DFT results

Q: What does DFT (r2SCAN) give for V₃MnN₄ (space group Pm3̄m) (remark: the magnetic order is undecided)?
A: The largest atomic moment is 3.11 μB, the magnetisation is 0.00 T, the size of the spin polarisation at Fermi level is 0.00 % and the lead of parallel spins over the best other order is -94 meV per magnetic atom.